Simulation summary

- 3R-MoSSe (R3m): GFN1-xTB (tight binding) (remark: doubtful: it relaxed to a cell whose proportions differ from the given one's by over 8%) frequency of the lowest Γ-point optical mode (negative values denote imaginary frequencies) 168.3 cm^-1
- mercury zinc sulfide HgZnS2 (P3m1), +1% (10-10) biaxial strain: PET-OMAD-S+D3(BJ) (machine-learned potential) frequency of the lowest Γ-point optical mode (negative values denote imaginary frequencies) 36.82 cm^-1
- PbSi3C4 (P3m1): PET-OMat-S+D3(BJ) (machine-learned potential) frequency of the lowest Γ-point optical mode (negative values denote imaginary frequencies) 80.56 cm^-1
- Ca4Bi2O (I4/mmm): DFT-LDA frequency of the lowest Γ-point optical mode (negative values denote imaginary frequencies) 61.74 cm^-1